Simulation summary

In2Al2PSb3 (space group P-4m2), neutral P vacancy, 32-atom cell, from the pure elements by DFT (r2SCAN) => formation energy 2.64 eV